| Crystal | Space group | Method | Mean plasma frequency [eV] |
|---|---|---|---|
| monoclinic Hf3ScS6 | C2/m | r²SCAN+rVV10, from the Fermi surface | 4.23 |
| orthorhombic TaTiSc3 | Pnma | r²SCAN, from the Fermi surface | 1.47 |